Simulation summary

Compound; Symmetry; Case; Method; Remark; Result
Gd0.875Bi0.125VO4; I4_1/amd, no. 141; randomly mixed alloy; r2SCAN; -; "mixing enthalpy 0.6 meV/atom; solid-solution interaction parameter W 0.034 eV per shared site; calculated density 5.58 g/cm³; deviation from Vegard's law, (V − V_Vegard)/V_Vegard 0.0 %"
Zr0.9Hf0.1O2; P21/c; random alloy; r2SCAN; -; atomic volume 11.8 Å³ per atom
C; Fd-3m; N on C's site; HSE06; -; "ZPL position for hole capture by a center of charge 0 3.48 eV; dFC (hole capture, initial charge state 0) 1.36 eV; mean phonon energy ħω for hole capture at q = 0 72 meV; lower bound on the HR factor for hole capture at charge 0 18.7; classical barrier for nonradiative hole capture in charge state 0 0.83 eV; PL band maximum ħω_max for radiative capture of a VBM hole in charge state 0 2.12 eV"
Mg2ZnP2; P3m1; Zn on P's site, site 1a at 0 0 0.61; r2SCAN with HSE06 band edges; further charges may be stable; "ZPL (e⁻ capture at q = +1) 0.85 eV; Franck–Condon relaxation energy on electron trapping by the +1 charge state 0.38 eV; average phonon energy for electron capture in charge state +1 23 meV; S (Huang–Rhys, lower bound) for e⁻ capture at q = +1 16.5; classical barrier for nonradiative electron capture in the +1 charge state 0.14 eV; vertical emission energy for radiative electron capture by the +1 state 0.47 eV"
Cd2SeS; P3m1; Se on Cd's site, site 1b at 1/3 2/3 0.48, in the growth that favours it most; r2SCAN+rVV10 with HSE06 band edges; further charges may be stable; midgap formation energy 1.60 eV
Zr5Te4; I4/m, no. 87; Cu at infinite dilution; r2SCAN; "it replaces Zr; with a chemical potential of -0.33 eV for the replaced atom"; dissolution energy from the elemental solute 0.98 eV
Cs2ZnCl4; Pnma; (100) surface, ending in Cl over Cs; r2SCAN+rVV10; -; "occupied surface-state level above the bulk VBM 0.31 eV; isotropic surface stress f (tensile positive) 0.2 N/m"
Bi4V2O11; P-1, no. 2; Si-for-vanadium substitution; r2SCAN with HSE06 band edges; further charges may be stable; emission FWHM at 300 K for electron capture in charge state 0 0.72 eV